Calculations on a Hf atom (in Cl3Hf; bonded to 3 Cl, and to 2 O of the surface) of the adsorbed product of the step O-H* + HfCl4 → O-HfCl3* + HCl on α-cristobalite SiO2(101) with 4.9 single silanols per nm² (coverage 0.61 per nm²) with PBEsol ΔSCF on r2SCAN+rVV10 geometries (remark: its lab check passed, but had no case like this; its calibration, in a metal, may not carry over; the product may have lower forms; less sure for a transition metal in a compound) yield a Hf 4f7/2 core ionization energy (relative to the vacuum level of the surface with no adsorbate, calibrated using one experimental peak) of 22.84 eV.
With HSE06 ΔSCF on r2SCAN+rVV10 geometries, we obtain for a C atom (in C6H15InN; bonded to 2 H, C and In) of reacted (3-dimethylaminopropyl)dimethylindium (split into C6H15InN (on O) and CH3 (on In)) on bare a-InGaZnO4 surface (0.86 nm⁻² coverage) (remark: not checked against measurements; one small patch, and a learned potential made the glass; other products may be lower) a core-level C 1s binding-energy shift (relative to C bonded to 2 H, C and In in gaseous InMe2(dmp)) of 0.87 eV.
With r2SCAN ΔSCF on r2SCAN+rVV10 geometries, we obtain for an N atom (bonded to 3 C; one of 2 alike) of intact adsorbed 1,3-dimethylimidazol-2-ylidene on amorphous Al2O3 with 7.2 OH per nm² (coverage 0.90 per nm²) (remark: one small patch, and a learned potential made the glass; the surface is metastable, as it has a lower form) a N 1s core ionization energy (relative to the vacuum level of the surface with no adsorbate, calibrated using one experimental peak) of 406.71 eV.
With HISS, we obtain for interstitial H near the SiO2/4H-SiC interfaces on both polar faces (1.0 Å into the 4H-SiC from interface 1, the Si face, (0001), of 4H-SiC against SiO2, bonded to 1 C + 1 Si at charge +1, bonded to 3 Si at charge -1) (remark: one site in one model; a metastable level in HSE06; its depth differs with its charge; the same calculation in HSE06 missed its lab check) a 0/-1 trap level above the valence band edge of 4H-SiC of 1.68 eV.
Calculations on the reaction Si-O + HF → Si-F + H-O of one molecule with one Si-O bond in MgSiO3 (amorphous) (for one 1.59 Å Si–O bond chosen for a low-energy transition state, attacked Si bonded to 4 O, leaving O bonded to 1 Si and 2 Mg at 90° and 135° to that bond) with r2SCAN+rVV10 (remark: a learned potential made the glass; the highest of 2 saddles; the attacked bond doesn't fully break) yield a theoretical supercell bandgap at the Γ point in the transition state of 4.21 eV.
Calculations on gaseous AlMe2(OtBu)⁻ (doublet, anion of: (tert-butoxo)dimethylaluminium) with ωB97X-D3(BJ) (remark: the ion is at best metastable) yield a q_Hirshfeld(Al) of 0.14 e, a min. Hirshfeld charge per Me ligand of -0.35 e, a most positive Hirshfeld partial charge among the CH3 ligands of -0.34 e, a sum of Hirshfeld atomic charges over the tert-butoxido ligand of -0.44 e, an Al Hirshfeld spin population of 0.70 and a lowest spin population on any one methyl ligand from Hirshfeld analysis of 0.08.
With PBEsol on r2SCAN geometries, we obtain for an extra Na atom in amorphous Ta3N5 (charge +1, mean over cells) (remark: not checked against measurements; a learned potential made the glass) an energy barrier to migrate 10 Å from the most stable site of 3.65 eV.
Calculations on the elementary step MoO(NH)Cl4* → MoO(NH)Cl3* + Cl* on β-Mo2N(001) (Mo/N termination) with rev-vdW-DF2 (remark: this method missed its lab check) yield a forward activation barrier from the adsorbed reactant of 0.04 eV.
Calculations on ZrO2 (polar orthorhombic Pca2₁) doped with Sc on 6.25% of the cation sublattice and charge-balanced by vacancies on 1.56% of O sites ((001) film, -2% biaxial strain, Zr30Sc2O63 SQS cell, homogeneous polarization switching via the tetragonal phase) with PBEsol (remark: not checked against measurements) yield a transition-state energy for polarization switching, relative to the initial polar state of 29.2 meV per formula unit, an energy offset of the reversed-polarization state from the starting state, without dopant migration of 4.6 meV per formula unit and a P_s = ΔP/2 along the c axis of 56.1 μC cm⁻².
With PBEsol on rescaled r2SCAN geometries, we obtain for a free-standing 1.17 nm thick (110) film of Nb (Im-3m) (5 atomic layers, 300 K, current along [1-1-1]) (remark: not checked against measurements) a ballistic conductance normalised to width of 20.8 G₀/nm, a G_ballistic/A of 1.39 ×10¹⁵ S/m², a conductance per unit cross section relative to bulk in the ballistic limit of 0.723 and a fraction of bulk conductivity at the same constant scattering time of 0.603.
Calculations on As_Zr in monoclinic ZrO2 (P21/c) with r2SCAN with HSE06 band edges (remark: such peaks were too low in GaN; this method missed its lab check on levels) yield a PL peak position for radiative hole capture by the 0 charge state of 1.00 eV.
Calculations on As substituting for one Co atom at a depth of 0.1 Å in Co/Si-terminated CoSi(100) with rev-vdW-DF2 (remark: metastable, as the impurity lies lower away from the site) yield a h_As above the clean-surface top atomic plane of 0.43 Å, an As offset from the lattice site of 0.58 Å, a d_min(As–Si) of 2.46 Å, a d_min(As–Co) of 2.55 Å, a QTAIM charge of As of -0.34 e and a maximum host-atom displacement of 0.31 Å.
Calculations on H2O + Zr(OH)3(NHZr(OH)3) → Zr(OH)3(NH2) + Zr(OH)4 (in water) (1 M undissociated species in pure water, implicit solvent only) with ωB97M-V/SMD//B3LYP-D4 (remark: checked against only a few measurements) yield a Gibbs free energy of reaction at 25 °C of -75.2 kJ/mol and a Δ_rE (electronic) of -47.3 kJ/mol.
With PBEsol on rescaled r2SCAN geometries, we obtain for the V_Si–B complex in TiSi2 (Fddd) (B coordination: 3 Si + 3 Ti, vacancy E_f included, reference states: α-B (rhombohedral) and pure Si) (remark: not checked against measurements) an energy of solution ΔE_sol (ZPE not included) of 2.19 eV.
With r2SCAN with semicore states, we obtain for an In atom (bonded to 6 O at 2.11 to 2.42 Å) in amorphous In-Ga-Zn-O (In:Ga:Zn = 4:2:3) (pristine, quenched model 4) (remark: such values missed their lab check, which had only other elements; a learned potential made the glass) a C_Q(¹¹⁵In) of 284 MHz.
With r²SCAN, we obtain for interstitial H in amorphous In-Ga-Zn oxide (In:Ga:Zn = 4:1:1) (174-atom sample no. 6, Fermi level at the conduction band minimum, against ½H2) (remark: a learned potential made the glass; the activation energy is too high, to judge by measurements) a formation plus migration energy for long-range diffusion, from the lowest-energy site, charge state +1 of -0.31 eV.
With r2SCAN-D4/SMD//B3LYP-D4 with 12 explicit outer waters, we obtain for the binding of neutral C4H7NO4 to [Ti(OH)4(H2O)2] in water yielding [Ti(C4H5NO4)(OH)2(H2O)] and 3 H2O (ligand, in any protonation state: iminodiacetate) (remark: not checked against measurements, and ωB97M-V/SMD's mean absolute error on binding constants is 1.8 log units) a log_10 K (25 °C) of 12.2.
With r²SCAN, we obtain for charge-compensated Sr-doped tetragonal Hf0.5Zr0.5O2 (P42/nmc) with Sr on 3.12% of cation sites and vacancies on 1.56% of O sites (in-plane cell vectors of the polar phase's (001) plane scaled by -2% biaxial strain, own orientation of lowest energy, one special quasi-random Zr16Hf15SrO63 cell) (remark: not checked against measurements; the tetragonal cell is distorted, and is tetragonal only on average) a ⟨ε_∞⟩ of 4.83.
With ωB97M-V//PBE0-D3(BJ), we obtain for gaseous Pt(MeCp)2 a ground-state multiplicity of 1.
With PBEsol on HSE06 geometries, we obtain for the (C_i–N_i) defect complex in 4H-SiC (P63mc) (4H polytype, charge 0, spin 1/2, about C1 symmetry, nucleus: N with 1 C at 1.43 Å and 2 Si at 1.65 to 1.72 Å, part of the defect, 2.22 Å from the atom with the most spin) (remark: this charge is never the stable one; the sign means little, as η is near 1) a ¹⁴N nuclear quadrupole coupling constant of 2.68 MHz.
Calculations on MoF3 adsorbed on Mo(321) with optB88-vdW//rev-vdW-DF2 (remark: the same calculation in rev-vdW-DF2 missed its lab check; some starts fell apart, so it may be short-lived) yield an energy of adsorption (negative = exothermic) of -5.12 eV and an E_f [reference phases: Mo(s), HF(g), H2(g)] of -3.95 eV.
Calculations on the gas-phase reaction TeCl(NHtBu) → TeCl + NHtBu with ωB97M(2)//PBE0-D3(BJ) (remark: not checked against measurements; spin-orbit coupling is treated only roughly) yield a bond dissociation enthalpy at 298 K of 229.6 kJ/mol.
With LDA, we obtain for cerium-doped HfO2 in the polar Pca2_1 phase, Ce on 6.25% of cation sites ((001)-oriented film at -3% biaxial strain, single Hf30Ce2O64 special quasirandom structure, lowest unconstrained polarization-switching path found for 32 formula units) (remark: not checked against measurements; the path passes a structure below both polar states) a transition-state energy for polarization switching, relative to the initial polar state of 34.6 meV per formula unit.
Calculations on the etch reaction ZnF2(s) + PMe3(g) → ZnF2(PMe3)(g) of ZnF2(s) (P42/mnm) with rev-vdW-DF2//r2SCAN+rVV10 (remark: only r2SCAN+rVV10 has a lab check's verdict) yield an overall reaction energy, normalized per atom removed of 1.23 eV.